Computed values

Compound, Symmetry, Case, Theory, Remark, Result
Ga3PAsSb, P3m1, -2% uniaxial deformation along [0001], hybrid DFT (HSE06), -, computed min. direct gap 0.363 eV
NaRuO3, R-3c, -, WC, not the ground state; doubtful: it includes the strain energy of another functional's geometry, heat of formation -1.39 eV/atom
CsPbCl3 (cesium lead chloride), Pm-3m, lattice fixed to that of CsPbBr3, DFT (PBEsol), -, CBM effective mass 0.31 m_e
MnCo4Ga3, P4/mmm, -, DFT (PBEsol), -, N(E) within ~0.2 eV of E_F 0.582 states/eV per atom; spin polarization around the Fermi energy 48.19 %; highest spin moment of any atom 2.788 Bohr magnetons